Q: What does DFT (PBEsol) give for a (10-10)-oriented Mn4WNb surface (space group P-3m1) (12.2 Å slab) (remark: doubtful: the cells may be in different spin or electronic states, so their differences needn't come from the stated change)?
A: The work function φ is 4.37 eV.

Q: What does PET-MAD-S 1.6 (machine-learned potential) give for AgZn2GaS4 (space group I-42m)?
A: The atomic volume is 20.5 Å³ per atom.

Q: What does DFT-LDA give for a neutral Se vacancy (site 1 of 4) in a sheet of Mo3S2Se4 (27-atom cell) (remark: doubtful)?
A: The valence band maximum below the vacuum level is 5.43 eV.

Q: What does mBEEF give for Ge substituting for Sn in a sheet of SnPtO4 (16.7% Ge)?
A: The valence band maximum below the vacuum level is 7.86 eV.

Q: What does HSE06 hybrid DFT give for a neutral Cu interstitial in vacancy-ordered double perovskite K2TiCl6 (space group Fm-3m) (36-atom cell) (remark: doubtful: the result may have an error that comes from the set-up or the analysis)?
A: The largest atomic spin magnetic moment is 0.302 μ_B.

Task: estimate the vdW-DF2 result for a (001)-oriented surface of monoclinic Co<sub>5</sub>Ni<sub>2</sub> (space group C2/m, #12) (5.4 Å film).
Answer: work function φ 4.74 eV

Q: What does r2SCAN meta-GGA give for scandium incorporated on the molybdenum sublattice (Sc<sub>Mo</sub>) (site 2 of 2) in monoclinic Zn<sub>3</sub>Mo<sub>2</sub>O<sub>9</sub> (space group P2<sub>1</sub>/m, #11) (1 in 4)?
A: The avg. dopant–NN distance (4 neighbors) is 1.967 Å and the relative change in volume per atom is 0.233 %.

Q: What does DFT (PBEsol) give for a (110) slab of GaN (about 8 Å thick, with Al for the outermost Ga)?
A: The average nearest-neighbor distance is 1.990 Å, the thickness d from the bottommost to the topmost atom is 5.830 Å and the first-neighbor distance from a substitutional site to the film's host atoms is 1.933 Å.

Q: What does HSE06 hybrid DFT give for a neutral indium vacancy (V<sub>In</sub>) (site 3 of 4) in monoclinic In<sub>4</sub>Al<sub>4</sub>P<sub>7</sub>As (space group Pm, #6) (32-atom cell)?
A: The calculated width of the largest electronic gap close to E<sub>F</sub> is 1.379 eV and the calculated gap between the highest occupied and lowest unoccupied levels is 0.000 eV.

Task: estimate the r2SCAN meta-GGA result for hexagonal GdPdSb (space group P6<sub>3</sub>mc, #186).
Answer: formation energy per atom -1.16 eV atom⁻¹

Q: What does DFT-LDA give for B2 TiRu (space group Pm-3m)?
A: The electronic density of states near the Fermi level (within about 0.4 eV) is 0.306 states/eV per atom.

Q: What does HISS+SOC give for a (11-20)-oriented surface of trigonal W<sub>2</sub>MoSiC<sub>4</sub> (space group P3m1, #156) (4.7 Å film)?
A: The calculated energy band gap is 0.51 eV.